Ge2 La4 S1 Se1 [Cmmm], P = 2 GPa by MS-B86bl -> density of states within about 0.2 eV of the Fermi level 0.264 states/eV per atom
ZrNbMo2Cr4C4 [I4mm], at 7.5 GPa by hybrid DFT (HSE06) -> computed band gap 0.00 eV